Calculated properties

Q: What does PBE give for Ti2GaCuO6 (space group R3, #146) (under uniaxial strain of +0.8% in the [1-100] direction)?
A: The mean transverse normal strain is -0.269 %.